Calculated properties

Within DFT-LDA, wurtzite GaN with Sr on 4.17% of the cation sites and Ge on 4.17% of the cation sites (stress-free, one quasi-random Ga44Sr2Ge2N48 cell, single domain) (remark: not checked against measurements) is found to have a piezoelectric coefficient e33 of 0.80 C/m², a piezoelectric coefficient e31 of -0.43 C/m², a piezoelectric coefficient e15 of -0.34 C/m² and an e31,f piezoelectric coefficient of a substrate-clamped film of -0.65 C/m².